| Compound | Theory | Remark | Harmonic free energy of adsorption at 10 Pa (200 °C) [eV] | Harmonic free energy of adsorption at 10 Pa (300 °C) [eV] | Harmonic free energy of adsorption at 10 Pa (400 °C) [eV] |
|---|---|---|---|---|---|
| CH3OH adsorbed on Si-terminated CoSi2(111) | r2SCAN+rVV10//rev-vdW-DF2 | the same calculation in rev-vdW-DF2 missed its lab check on binding energies | 0.48 | 0.72 | 0.94 |